First-principles data

cadmium monoantimonide (Pbca); PBE+D3; enthalpy of formation: 0.0 eV per atom; vs experiment: formation enthalpy = -14.4 kJ/mol (298 K)
antifluorite dilithium selenide; AM05; a-axis length: 5.979 Å; vs experiment: a = 6.01 Å (cF12)